Relaxed structures from a DFT study of O on As's site at the As core of the 90° Shockley partial in AlAs (F-43m)

They can include metastable forms and reference structures, such as a clean host or a free molecule. Learned potentials proposed many of the starting structures, and made any amorphous part.

The defect in the dipole's cell (Al288As287O, charge -2, net moment 1 μB), relaxed in r2SCAN:
576
Lattice="19.6482 -19.728 0.0167 22.0094 19.728 -0.0284 0 0 16.0645" pbc="T T T"
As 20.437 -16.853 0.025
Al 22.734 -16.023 0.023
As 15.685 -13.557 0.021
As 22.636 -13.559 0.013
Al 18.007 -12.732 0.019
As 10.99 -10.281 0.025
As 17.978 -10.267 0.013
Al 13.322 -9.436 0.006
Al 20.301 -9.445 0.01
As 20.34 -6.982 0.008
Al 22.662 -6.153 0.004
Al 29.539 -6.176 -0.001
Al 8.61 -6.135 0.023
Al 15.715 -6.147 0.004
As 8.516 -3.675 0.026
As 15.853 -3.689 -0.001
As 22.798 -3.692 0.001
As 36.235 -3.73 0.042
Al 3.81 -2.869 0.02
Al 18.216 -2.863 0.006
Al 25.13 -2.862 -0.002
As 18.596 -0.42 0
As 38.193 -0.422 0.008
Al 1.098 0.415 0.03
Al 7.932 0.402 0.046
Al 20.925 0.423 -0.002
As 35.504 2.842 0.02
As 21.203 2.879 -0.003
Al 23.54 3.704 0
Al 37.809 3.707 0.002
Al 16.688 3.772 -0.001
As 30.666 6.078 0.024
As 16.75 6.216 0.003
As 23.641 6.167 -0.001
Al 32.994 6.949 0.01
Al 19.049 7.016 -0.002
Al 25.978 6.97 0.007
As 12.148 9.442 -0.014
As 26.003 9.439 0.002
As 19.06 9.469 0.003
Al 14.447 10.249 0.01
Al 21.364 10.289 -0.003
Al 28.334 10.256 0.013
As 14.415 12.695 0.037
As 21.316 12.748 -0.003
As 28.3 12.728 0
Al 16.693 13.546 0.012
Al 23.625 13.566 -0.005
As 23.507 16.025 -0.011
Al 18.854 16.851 0.001
Al 31.795 -2.652 0.074
O 31.934 -0.783 0.097
As 3.437 -0.42 0.083
Al 35.843 0.381 0.061
Al 30.671 3.582 0.066
Al 13.977 0.623 0.255
Al 11.652 0.611 1.365
Al 31.856 0.045 1.832
As 12.257 -3.58 1.864
As 29.172 -0.487 1.922
As 10.971 2.939 1.924
As 16.983 -16.84 2.037
Al 19.29 -16.015 2.035
As 19.178 -13.554 2.025
As 26.069 -13.518 1.994
Al 14.485 -12.761 2.031
Al 21.488 -12.732 2.02
As 14.48 -10.276 2.02
As 21.456 -10.271 2.014
As 28.339 -10.257 1.993
Al 30.648 -9.476 2.002
Al 9.83 -9.418 2.038
Al 16.814 -9.443 2.023
Al 23.763 -9.437 2.011
As 16.859 -6.972 2.025
As 23.798 -6.981 2.007
As 30.626 -7.04 2.004
As 9.84 -6.919 2.028
Al 19.198 -6.152 2.018
Al 26.11 -6.16 2.001
Al 32.891 -6.172 2.022
Al 12.189 -6.067 1.958
As 5.028 -3.679 2.036
As 19.341 -3.688 2.022
As 26.229 -3.707 1.996
As 32.823 -3.714 2.048
Al 21.689 -2.852 2.01
Al 28.543 -2.87 1.991
Al 14.702 -2.814 1.989
Al 35.078 -2.84 2.034
As 22.068 -0.406 1.997
As 34.573 -0.431 1.99
Al 17.549 0.416 2.033
Al 24.451 0.407 1.965
Al 39.321 0.431 2.002
As 31.883 2.605 1.989
As 4.23 2.871 2.011
As 17.77 2.88 2.005
As 24.716 2.867 1.991
Al 27.098 3.639 2.001
Al 34.221 3.577 2.008
Al 20.076 3.711 2.007
Al 6.492 3.76 1.97
Al 13.236 3.806 1.97
As 27.156 6.121 2.004
As 34.168 6.081 2.008
As 13.294 6.243 2.001
As 20.178 6.173 2.005
Al 29.509 6.914 2.042
Al 8.717 7.029 1.957
Al 15.599 7.014 2.009
Al 22.492 6.998 2.006
As 29.522 9.414 2.019
As 15.601 9.46 2.017
As 22.52 9.463 2.007
Al 17.898 10.277 2.009
Al 24.841 10.282 2.008
As 17.853 12.729 2.012
As 24.807 12.749 2.006
Al 20.145 13.56 2.006
Al 27.131 13.582 2.01
As 20.027 16.016 2.001
Al 22.315 16.85 1.996
As 21.994 19.306 2.002
Al 7.354 -2.797 2.068
As 15.273 -0.418 2.065
Al 4.643 0.422 2.067
As 7.024 -0.346 2.187
As 11.793 -0.388 3.68
Al 11.199 -2.762 3.933
Al 35.819 0.406 3.921
As 20.445 -16.851 4.043
Al 22.745 -16.023 4.04
As 15.689 -13.558 4.035
As 22.634 -13.564 4.028
Al 18.01 -12.734 4.032
Al 24.932 -12.733 4.018
As 10.992 -10.296 4.038
As 17.986 -10.27 4.026
As 24.89 -10.28 4.017
Al 27.193 -9.469 4.007
Al 13.313 -9.411 4.02
Al 20.308 -9.445 4.022
As 20.353 -6.984 4.019
As 27.191 -7.031 4.013
As 13.335 -6.916 3.999
Al 29.495 -6.259 4.02
Al 15.695 -6.122 4.03
Al 22.673 -6.147 4.014
Al 8.682 -6.019 4.039
As 29.503 -3.846 4.013
As 15.802 -3.653 4.038
As 22.817 -3.69 4.009
As 36.245 -3.724 4.015
As 8.711 -3.499 4.046
Al 3.788 -2.879 4.036
Al 25.15 -2.856 4.006
Al 18.188 -2.846 4.022
As 3.444 -0.424 4.031
As 25.576 -0.423 3.966
As 38.187 -0.407 3.989
Al 27.995 0.314 3.958
Al 1.121 0.421 4.021
Al 14.091 0.396 4.038
Al 20.935 0.423 4.02
As 28.265 2.788 4.006
As 14.325 2.871 3.963
As 21.218 2.88 4.008
As 35.474 2.862 4.023
As 7.567 3.015 4.004
Al 30.697 3.444 4.035
Al 16.623 3.7 4.003
Al 23.558 3.701 3.998
Al 37.794 3.705 4.011
Al 9.867 3.793 3.953
As 30.688 5.989 4.029
As 9.859 6.24 3.959
As 16.718 6.162 4.011
As 23.656 6.17 4.006
Al 32.994 6.93 4.015
Al 12.155 7.039 4.001
Al 19.024 6.985 4.011
Al 25.993 6.981 4.005
As 19.046 9.443 4.012
As 12.144 9.477 4.003
As 26.026 9.46 4.01
Al 14.443 10.284 4.011
Al 21.351 10.274 4.014
Al 28.362 10.294 4.017
As 14.402 12.734 4.012
As 21.306 12.734 4.013
As 28.361 12.789 4.011
Al 16.692 13.553 4.01
Al 23.615 13.556 4.012
As 23.492 16.015 4.007
Al 18.86 16.866 3.999
Al 31.758 -3.003 4.142
As 18.585 -0.402 4.077
As 31.617 -0.596 4.262
Al 8.043 0.613 4.281
Al 10.367 0.604 5.389
As 10.982 2.94 5.938
As 19.171 -13.561 6.043
As 26.064 -13.523 6.041
Al 14.506 -12.735 6.04
Al 21.483 -12.739 6.038
As 14.489 -10.259 6.026
As 21.449 -10.277 6.033
As 28.337 -10.269 6.014
Al 30.643 -9.479 6.032
Al 9.829 -9.424 6.042
Al 16.823 -9.441 6.032
Al 23.756 -9.443 6.022
As 16.867 -6.977 6.024
As 23.786 -6.988 6.025
As 30.635 -7.046 6.034
As 9.838 -6.925 6.043
Al 19.203 -6.155 6.023
Al 26.098 -6.172 6.022
Al 12.185 -6.068 6.026
As 5.004 -3.712 6.036
As 19.343 -3.697 6.016
As 26.206 -3.725 6.024
As 12.246 -3.577 6.027
Al 21.688 -2.859 6.009
Al 28.511 -2.878 6.013
Al 35.128 -2.914 6.037
Al 7.317 -2.816 6.038
As 29.088 -0.519 5.966
As 34.902 -0.455 5.993
As 22.069 -0.414 6.005
Al 24.415 0.416 5.963
Al 39.327 0.426 5.997
As 4.218 2.873 6.038
As 17.746 2.877 6.016
As 24.708 2.873 6.003
Al 13.268 3.737 5.978
Al 20.067 3.699 6.009
Al 27.08 3.666 5.991
Al 34.272 3.658 6.049
Al 6.49 3.755 6.038
As 27.149 6.139 6.011
As 34.195 6.135 6.031
As 13.289 6.192 5.993
As 20.172 6.164 6.017
Al 29.508 6.909 6.017
Al 8.716 7.015 5.979
Al 15.586 7.004 6.013
Al 22.491 6.986 6.013
As 29.523 9.41 6.019
As 15.59 9.458 6.017
As 22.515 9.451 6.019
Al 17.894 10.265 6.016
Al 24.837 10.267 6.017
As 17.851 12.716 6.009
As 24.796 12.732 6.018
Al 20.141 13.561 6.018
Al 27.12 13.556 6.015
As 20.024 16.02 6.01
Al 22.316 16.855 6.016
As 22.025 19.316 6.013
As 16.964 -16.846 6.054
Al 19.279 -16.024 6.051
Al 32.931 -6.255 6.076
As 32.901 -3.828 6.127
Al 14.661 -2.791 6.064
As 6.747 -0.414 6.113
Al 4.472 0.409 6.08
Al 17.381 0.426 6.068
As 31.95 2.758 6.122
As 14.994 -0.343 6.185
Al 32.586 0.353 6.284
As 10.222 -0.407 7.689
Al 10.834 -2.79 7.942
Al 27.845 0.37 7.868
As 22.632 -13.563 8.047
Al 24.921 -12.7 8.035
As 17.976 -10.27 8.045
As 24.893 -10.251 8.033
Al 27.203 -9.451 8.021
Al 13.319 -9.437 8.037
Al 20.298 -9.448 8.04
As 13.363 -6.96 8.013
As 20.334 -6.986 8.038
As 27.22 -7.003 8.028
Al 22.655 -6.156 8.031
Al 29.529 -6.212 8.041
Al 15.713 -6.148 8.034
As 29.583 -3.764 8.034
As 36.266 -3.786 8.031
As 15.849 -3.69 8.028
As 22.781 -3.697 8.028
Al 18.211 -2.864 8.027
Al 25.105 -2.859 8.009
As 18.591 -0.42 8.017
As 25.471 -0.415 7.994
As 38.275 -0.43 8.033
Al 20.918 0.424 7.995
Al 35.966 0.398 7.975
As 28.224 2.826 8.007
As 7.631 2.876 8.017
As 21.207 2.879 8.019
As 14.406 3.023 8.013
Al 23.547 3.7 8.009
Al 37.794 3.706 8.042
Al 9.885 3.768 7.954
Al 16.688 3.776 8.025
As 30.658 6.068 8.049
As 9.854 6.212 7.981
As 16.746 6.223 8.027
As 23.645 6.164 8.022
Al 32.987 6.946 8.036
Al 12.159 6.992 8.004
Al 19.048 7.016 8.026
Al 25.983 6.968 8.022
As 12.149 9.429 8.008
As 26.004 9.436 8.028
As 19.055 9.47 8.029
Al 14.449 10.235 8.041
Al 28.34 10.24 8.033
Al 21.361 10.286 8.027
As 21.31 12.746 8.029
As 28.302 12.716 8.027
Al 16.707 13.5 8.027
Al 23.622 13.562 8.027
As 23.503 16.022 8.026
Al 18.872 16.834 8.03
As 20.433 -16.856 8.064
Al 22.731 -16.026 8.059
As 15.68 -13.558 8.055
Al 18.004 -12.735 8.052
As 10.987 -10.285 8.057
Al 8.609 -6.138 8.054
As 8.515 -3.678 8.057
Al 3.808 -2.873 8.056
As 3.439 -0.423 8.127
Al 1.101 0.413 8.085
Al 7.929 0.399 8.08
As 35.477 2.835 8.063
Al 30.626 3.571 8.08
As 14.418 12.675 8.072
Al 31.889 -3.02 8.196
Al 13.98 0.622 8.283
As 32.429 -0.618 8.66
Al 11.655 0.608 9.396
As 34.702 -0.607 9.827
As 12.258 -3.581 9.896
As 26.064 -13.528 10.026
As 21.446 -10.279 10.047
As 28.331 -10.28 10.024
Al 30.647 -9.524 10.032
Al 23.753 -9.447 10.043
As 30.632 -7.098 10.032
As 23.779 -6.992 10.038
Al 19.186 -6.16 10.047
Al 26.09 -6.18 10.03
Al 12.189 -6.068 9.991
As 26.18 -3.723 10.02
Al 35.123 -3.029 10.048
Al 21.658 -2.859 10.031
Al 28.491 -2.931 10.026
Al 14.703 -2.814 10.02
As 28.783 -0.471 9.95
As 21.982 -0.408 10.031
Al 24.323 0.431 9.985
As 4.229 2.865 10.044
As 10.972 2.935 9.956
As 17.771 2.88 10.032
As 24.689 2.878 10.026
Al 20.079 3.709 10.034
Al 27.066 3.669 10.022
Al 6.491 3.752 10.002
Al 13.237 3.802 10.002
As 27.142 6.14 10.039
As 34.144 6.068 10.044
As 13.295 6.238 10.032
As 20.178 6.172 10.035
Al 8.713 7.011 9.989
Al 15.6 7.008 10.042
Al 22.495 6.994 10.033
As 22.519 9.459 10.037
Al 17.899 10.267 10.045
Al 24.841 10.278 10.037
As 24.805 12.745 10.038
Al 20.143 13.553 10.043
Al 27.131 13.575 10.038
As 20.024 16.01 10.043
Al 22.313 16.847 10.037
As 16.972 -16.847 10.075
Al 19.284 -16.021 10.071
As 19.17 -13.561 10.059
Al 14.469 -12.773 10.063
Al 21.481 -12.739 10.054
As 14.47 -10.287 10.053
Al 16.806 -9.452 10.055
Al 9.828 -9.421 10.071
As 16.848 -6.981 10.056
As 9.84 -6.921 10.06
Al 32.921 -6.306 10.125
As 5.028 -3.684 10.069
As 19.318 -3.696 10.05
Al 7.353 -2.8 10.1
As 15.277 -0.418 10.094
Al 4.642 0.417 10.107
Al 17.555 0.416 10.059
Al 39.296 0.425 10.066
Al 34.186 3.564 10.061
Al 29.5 6.912 10.072
As 29.521 9.411 10.052
As 15.599 9.453 10.056
As 17.851 12.719 10.051
As 21.976 19.302 10.056
As 32.872 -3.88 10.23
As 7.023 -0.349 10.222
As 31.756 2.756 10.156
Al 31.037 0.385 10.403
As 11.8 -0.389 11.712
Al 27.681 0.401 11.921
Al 24.926 -12.744 12.05
As 24.878 -10.294 12.048
Al 27.182 -9.497 12.036
As 27.169 -7.062 12.038
As 13.332 -6.92 12.032
Al 29.484 -6.346 12.036
Al 22.65 -6.162 12.044
As 29.461 -3.938 12.014
As 22.769 -3.704 12.037
Al 25.087 -2.878 12.022
Al 11.202 -2.762 11.965
As 25.375 -0.424 12.011
As 38.054 -0.422 12.011
Al 35.638 0.389 12.011
As 14.328 2.87 11.997
As 21.209 2.88 12.046
As 7.568 3.011 12.036
Al 16.627 3.696 12.035
Al 23.544 3.708 12.039
Al 37.776 3.682 12.044
Al 9.868 3.786 11.986
As 9.858 6.232 11.992
As 16.721 6.157 12.045
As 23.65 6.175 12.043
Al 12.155 7.023 12.037
Al 19.026 6.983 12.045
Al 25.986 6.987 12.047
As 12.145 9.458 12.042
As 26.023 9.463 12.045
Al 21.352 10.271 12.047
Al 28.359 10.297 12.05
As 21.306 12.731 12.05
As 28.361 12.79 12.042
Al 23.615 13.553 12.045
As 23.49 16.012 12.044
Al 18.852 16.857 12.041
As 20.446 -16.856 12.074
Al 22.745 -16.028 12.071
As 15.667 -13.58 12.067
As 22.628 -13.571 12.06
Al 17.994 -12.749 12.065
As 10.987 -10.298 12.074
As 17.972 -10.284 12.059
Al 20.294 -9.458 12.055
Al 13.309 -9.415 12.055
As 20.333 -6.996 12.05
Al 15.691 -6.125 12.063
Al 8.683 -6.019 12.071
As 36.251 -3.753 12.09
As 15.797 -3.656 12.072
As 8.713 -3.499 12.078
Al 3.788 -2.882 12.07
Al 18.181 -2.849 12.059
As 3.436 -0.428 12.07
As 18.569 -0.404 12.12
Al 1.11 0.415 12.067
Al 14.098 0.395 12.071
Al 20.91 0.425 12.075
As 28.203 2.822 12.058
As 35.432 2.84 12.061
As 30.654 6.046 12.114
Al 32.984 6.929 12.062
As 19.045 9.443 12.052
Al 14.451 10.24 12.075
As 14.42 12.68 12.119
Al 16.699 13.521 12.066
Al 31.676 -3.061 12.219
Al 30.629 3.537 12.193
Al 8.049 0.611 12.313
As 31.14 -0.657 12.718
Al 10.371 0.603 13.42
As 28.862 -0.633 13.786
As 28.337 -10.27 14.047
Al 26.074 -6.211 14.048
As 26.127 -3.765 14.037
Al 28.435 -3.046 14.007
Al 39.245 0.413 14.031
As 10.983 2.939 13.973
Al 13.269 3.735 14.014
As 13.29 6.189 14.033
Al 8.717 7.013 14.012
Al 27.121 13.558 14.047
Al 22.309 16.858 14.049
As 21.971 19.316 14.039
As 16.963 -16.853 14.076
Al 19.279 -16.03 14.077
As 19.165 -13.568 14.074
As 26.064 -13.523 14.073
Al 14.491 -12.754 14.076
Al 21.477 -12.746 14.069
As 14.481 -10.274 14.058
As 21.439 -10.286 14.065
Al 23.746 -9.457 14.054
Al 30.646 -9.488 14.067
Al 9.829 -9.419 14.079
Al 16.815 -9.45 14.065
As 30.63 -7.054 14.068
As 16.862 -6.984 14.057
As 23.764 -7.006 14.054
As 9.839 -6.921 14.076
Al 19.198 -6.16 14.06
Al 32.909 -6.224 14.135
Al 12.186 -6.066 14.06
As 5.008 -3.711 14.067
As 19.337 -3.7 14.055
As 12.247 -3.576 14.061
Al 21.679 -2.862 14.057
Al 35.102 -2.919 14.093
Al 7.32 -2.815 14.07
Al 14.662 -2.792 14.1
As 34.731 -0.475 14.108
As 6.752 -0.414 14.144
As 22.048 -0.416 14.068
Al 4.478 0.409 14.109
Al 17.38 0.425 14.115
Al 24.379 0.431 14.06
As 4.221 2.873 14.069
As 17.745 2.875 14.053
As 24.685 2.882 14.054
Al 34.235 3.614 14.111
Al 20.064 3.699 14.051
Al 27.05 3.675 14.062
Al 6.492 3.755 14.07
As 27.139 6.147 14.06
As 34.176 6.102 14.066
As 20.172 6.163 14.053
Al 15.592 6.988 14.055
Al 22.489 6.988 14.052
Al 29.487 6.95 14.09
As 15.602 9.436 14.073
As 29.514 9.438 14.065
As 22.516 9.452 14.054
Al 17.897 10.267 14.061
Al 24.838 10.268 14.054
As 17.853 12.722 14.072
As 24.798 12.732 14.051
Al 20.143 13.564 14.055
As 20.018 16.026 14.051
As 32.855 -3.768 14.207
As 14.992 -0.344 14.224
As 31.928 2.645 14.221
Al 32.396 0.145 14.632
As 10.224 -0.406 15.72
As 13.365 -6.958 16.046
As 29.59 -3.718 16.035
Al 10.835 -2.788 15.975
As 25.609 -0.425 15.997
Al 28.034 0.352 16.016
As 28.266 2.819 16.034
As 14.405 3.022 16.049
Al 9.886 3.773 15.987
As 9.855 6.218 16.016
Al 12.159 7.001 16.041
Al 24.925 -12.694 16.067
As 24.9 -10.244 16.064
Al 27.21 -9.437 16.053
As 27.23 -6.984 16.055
As 7.632 2.879 16.051
